Simulation summary

Crystal & Symmetry & System & Theory & Remark & Result \\
\hline
HgBa$_2$FeO$_4$ & P4/mmm, No. 123 & - & DFT (PBEsol) & - & largest spin moment on one atom 2.675 μB \\
GeBiGaSe$_4$ & I$\bar{4}$m2, No. 119 & in the GeBiSbSe$_4$ lattice & DFT (r2SCAN) & doubtful & density of states within about 0.2 eV of the Fermi level 0.146 states/eV per atom \\
ordered HfSe$_{1.2}$Te$_{0.8}$ & P3m1, No. 156 & - & SevenNet-0 (machine-learned potential) & doubtful: it includes the strain energy of another functional's geometry & energy of formation -1.14 eV per atom \\
Sr$_2$HfTiO$_6$ & Pmm2, No. 25 & - & DFT (PBE) & - & lattice constant a 4.055 Å; lattice constant b 8.016 Å; lattice constant c 4.115 Å; density 6.178 g/cm³; mean distance to the nearest neighbour 2.103 Å \\
TaVN$_2$ & P$\bar{6}$, No. 174 & - & DFT (r2SCAN) & - & density of states within about 0.4 eV of the Fermi level 0.226 states/eV per atom \\
Mg$_2$GeSiN$_4$ & Pc, No. 7 & - & revPBE+D3 & - & calculated band gap 3.42 eV \\
h-BN & - & +3.6% [1$\bar{1}$00]/[11$\bar{2}$0] shear strain & MS2 & - & mean electron mass 0.55 electron masses \\
InGa$_2$SbAs$_2$ & P3m1, No. 156 & - & DFT (PBE) & - & density 5.242 g/cm³; mean distance to the nearest neighbour 2.542 Å; lattice constant a 4.282 Å; lattice constant c 10.49 Å; mean distance from the Sb site to its 4 nearest neighbours 2.702 Å \\
Sr$_2$TiSnO$_6$ & I4/m, No. 87 & uniaxial strain ∥ [110]: +3%, transverse dimensions constant & DFT (PBE) & - & mean distance to the nearest neighbour 2.132 Å; shortest distance from Sr to its first shell of neighbours 2.654 Å; longest distance from Sr to its first shell of neighbours 3.133 Å \\
NbBPb$_2$ & R3m, No. 160 & - & PET-OMat-S (machine-learned potential) & doubtful: it relaxed to a cell whose proportions differ from the given one's by over 8%; without LO-TO splitting & top optical phonon 437 cm⁻¹ \\
PbNi$_2$O$_3$ & Cmmm, No. 65 & - & DFT (LDA) & - & density of states within about 0.2 eV of the Fermi level 0.817 states/eV per atom; largest spin moment on one atom 0.000 μB \\
2H-AlP & - & - & DFT (r2SCAN) & - & volume 20.6 Å³ per atom \\